{"compound": "M'-lutetium tantalate", "space_group": "P2/c, no. 13", "method": "GGA-PBE", "remark": "doubtful: it includes the strain energy of another functional's geometry", "formation energy [eV/atom]": -3.3}
{"compound": "ordered TaMoS0.5Se3.5", "space_group": "P3m1, no. 156", "method": "PBE+D3(BJ)", "density of states within about 0.4 eV of the Fermi level [states/eV per atom]": 0.370}
{"compound": "2H-zinc sulphide(11-20) surface", "system": "3.8 Å thick film", "method": "PET-OMAD-S (machine-learned potential)", "surface energy [J/m2]": 0.4}
{"compound": "ordered In0.6Al0.4P0.2As0.8(010) surface", "space_group": "Cm, no. 8", "system": "8.4 Å thick film", "method": "PET-OMat-S (machine-learned potential)", "surface energy [J/m2]": 0.6}
{"compound": "In2GaP2As", "space_group": "Imm2", "system": "(010) surface, 18.3 Å film", "method": "HSE06@PBE", "electron affinity [eV]": 3.7}
{"compound": "B2SbAs", "space_group": "R3m, no. 160", "system": "neutral B vacancy (V_B) (next to 3 As and 1 Sb), 32-atom cell, chemical potentials of the pure elements", "method": "GGA-PBEsol", "remark": "doubtful", "formation energy [eV]": 1.3}
{"compound": "ordered In0.5Al0.5P0.5As0.5(11-20) surface", "space_group": "P3m1, no. 156", "system": "4.1 Å thick film", "method": "PBE+D3", "remark": "doubtful: it includes the strain energy of another functional's geometry", "surface energy [J/m2]": 0.6}
{"compound": "rutile-type ruthenium(IV) oxide(100) surface", "system": "4.5 Å thick film", "method": "GGA-PBE", "work function [eV]": 5.5, "lab value": "RuO2 (P42/mnm): work function 4.9 eV"}
{"compound": "LiNiAl2", "space_group": "Fm-3m, no. 225", "method": "GGA-PBE", "lattice constant a [Å]": 5.896, "density [g/cm³]": 3.875, "mean distance to the nearest neighbour [Å]": 2.553, "shortest distance between two atoms [Å]": 2.553}
{"compound": "ordered In0.5Al0.5As0.5Sb0.5", "space_group": "R3m, no. 160", "system": "neutral Sb-on-As antisite (Sb_As), 28-atom cell, chemical potentials of the pure elements", "method": "GGA-PBE", "formation energy [eV]": 0.5}
{"compound": "IrAl3", "space_group": "Pm-3m", "system": "Mn substituting for Ir, 1 in 8", "method": "PW91", "density of states within about 0.4 eV of the Fermi level [states/eV per atom]": 0.338, "spin polarisation near the Fermi level [%]": -13.15, "net spin moment of the cell [μB]": 2.138, "largest spin moment on one atom [μB]": 2.251}
{"compound": "ordered Hf0.5Ti0.5VO4", "system": "atomically thin sheet", "method": "GGA-PBEsol", "work function [eV]": 6.1}